Simulation summary

According to r²SCAN, Mg$_{2}$AgGa$_{2}$Al$_{2}$ in C2/m has a formation energy of -0.01 eV per atom.